## AlRbTe$_{2}$ in I$\bar{4}$2d, tetragonal
HSE06+D3 results
calculated minimum direct energy gap: 3.01 eV
calculated band gap with SOC: 2.87 eV
mass density: 4.41 g/cm^3
formation energy with respect to competing phases: 64 meV per atom

## W$_{2}$PtN$_{3}$ in P$\bar{6}$m2, hexagonal, (20$\bar{2}$1) slab
r2SCAN meta-GGA results
surface energy: 2.52 J/m^2

## LiVO2 in C2/m
r2SCAN+U results
G-modulus: 82 GPa
Young's modulus: 203 GPa

## Al$_{4}$NiCs$_{2}$Si$_{2}$ in P$\bar{3}$m1, trigonal
r2SCAN+rVV10 results
ΔE$_{f}$: -0.16 eV/atom